According to r2SCAN+D3(BJ), a neutral S vacancy (next to 3 In) in In2GaS4 [P3m1] (28-atom cell) has a mean outward displacement of first-shell atoms from the defect site of -0.507 Å and a largest displacement of a host atom of 0.511 Å.
According to rev-vdW-DF2, a neutral phosphorus-site vacancy (site 1 of 2) in boron phosphide (BP) [P-6m2] (36-atom cell) has a mean outward displacement of first-shell atoms from the defect site of -0.053 Å and a largest displacement of a host atom of 0.053 Å.
According to PBE, a neutral antimony-site vacancy in Pt6InSb [P4/mmm] (32-atom cell) has a mean outward displacement of first-shell atoms from the defect site of -0.073 Å and a largest displacement of a host atom of 0.095 Å.
At the PBEsol level, a neutral Rb vacancy in Rb4TiSe4 [P-43m] (36-atom cell) shows a mean outward displacement of first-shell atoms from the defect site of -0.006 Å and a largest displacement of a host atom of 0.342 Å.
According to r2SCAN, a neutral oxygen-site vacancy (site 1 of 2) in GeSiO4 [C2221] (24-atom cell) has a mean outward displacement of first-shell atoms from the defect site of -0.285 Å and a largest displacement of a host atom of 0.474 Å.
According to PBEsol, neutral thorium on the iron site in ThFe2CSi [Cmcm] (30-atom cell) has a mean outward displacement of first-shell atoms from the defect site of 0.237 Å and a largest displacement of a host atom of 0.578 Å.
According to PBE, a neutral K vacancy in CsKBr2 [R-3m] (28-atom cell) has a mean outward displacement of first-shell atoms from the defect site of 0.291 Å and a largest displacement of a host atom of 0.316 Å.
At the PBEsol level, neutral titanium on the aluminum site (site 1 of 2) in TaTiAl6 [P-6m2] (24-atom cell) shows a mean outward displacement of first-shell atoms from the defect site of -0.005 Å and a largest displacement of a host atom of 0.113 Å.
According to PBE+D3(BJ), a neutral selenium-site vacancy in Mo2S3Se [Pmn21] (24-atom cell) has a mean outward displacement of first-shell atoms from the defect site of -0.046 Å and a largest displacement of a host atom of 0.053 Å.
According to rev-vdW-DF2, neutral germanium on the tellurium site (site 4 of 4) in hexagonal GST-147 (36-atom cell) has a mean outward displacement of first-shell atoms from the defect site of -0.201 Å and a largest displacement of a host atom of 0.201 Å.
According to PBE, neutral arsenic on the antimony site in Al6P3Sb2As [C2] (36-atom cell) has a mean outward displacement of first-shell atoms from the defect site of -0.143 Å and a largest displacement of a host atom of 0.151 Å.
According to PBEsol, a neutral boron-site vacancy in boron nitride (BN) [Cmc21] (under +1% of biaxial strain in the (11-20) plane, 32-atom cell) has a mean outward displacement of first-shell atoms from the defect site of 0.150 Å and a largest displacement of a host atom of 0.160 Å.
At the PBEsol level, a neutral oxygen-site vacancy in tausonite (STO) (35-atom cell) shows a mean outward displacement of first-shell atoms from the defect site of 0.150 Å and a largest displacement of a host atom of 0.261 Å.
According to PBEsol, neutral aluminum on the titanium site (site 3 of 3) in Ti4Nb3Al9 [P4/mmm] (32-atom cell) has a mean outward displacement of first-shell atoms from the defect site of -0.007 Å and a largest displacement of a host atom of 0.110 Å.
According to PBEsol, a neutral titanium-site vacancy (16-fold site) in Be3Ti [C2/m] (36-atom cell) has a mean outward displacement of first-shell atoms from the defect site of -0.001 Å and a largest displacement of a host atom of 0.163 Å.
At the PBEsol level, a neutral O vacancy (4-fold site) in HfZr2SiO8 [I-4] (24-atom cell) shows a mean outward displacement of first-shell atoms from the defect site of -0.215 Å and a largest displacement of a host atom of 0.216 Å.
According to r2SCAN, a neutral oxygen-site vacancy in spinel MgRh2O4 [Fd-3m] (28-atom cell) has a mean outward displacement of first-shell atoms from the defect site of -0.083 Å and a largest displacement of a host atom of 0.103 Å.
At the r2SCAN level, a neutral antimony-site vacancy (site 2 of 5) in In2Ga4AsSb5 [Pm] (24-atom cell) shows a mean outward displacement of first-shell atoms from the defect site of -0.124 Å and a largest displacement of a host atom of 0.545 Å.
According to PBE, a neutral Na vacancy in NaBiS2 [R-3m] (28-atom cell) has a mean outward displacement of first-shell atoms from the defect site of 0.092 Å and a largest displacement of a host atom of 0.113 Å.
At the rev-vdW-DF2 level, a neutral sulfur-site vacancy (site 4 of 4) in NbW2ReS8 [Pmm2] (24-atom cell) shows a mean outward displacement of first-shell atoms from the defect site of -0.045 Å and a largest displacement of a host atom of 0.055 Å.
According to PBE, a neutral sodium-site vacancy (site 3 of 3) in Na5AgF6 [P2/m] (24-atom cell) has a mean outward displacement of first-shell atoms from the defect site of 0.131 Å and a largest displacement of a host atom of 0.267 Å.
At the PBE level, neutral indium on the gallium site in In2GaAlN4 [Pm] (32-atom cell) shows a mean outward displacement of first-shell atoms from the defect site of 0.163 Å and a largest displacement of a host atom of 0.171 Å.
At the PBE level, neutral silicon on the germanium site (4-fold site) in Ge5SiN8 [F-43m] (28-atom cell) shows a mean outward displacement of first-shell atoms from the defect site of -0.081 Å and a largest displacement of a host atom of 0.081 Å.
According to PBEsol, a neutral germanium-site vacancy (site 2 of 2) in GeSi4 [Cm] (30-atom cell) has a mean outward displacement of first-shell atoms from the defect site of -0.392 Å and a largest displacement of a host atom of 0.652 Å.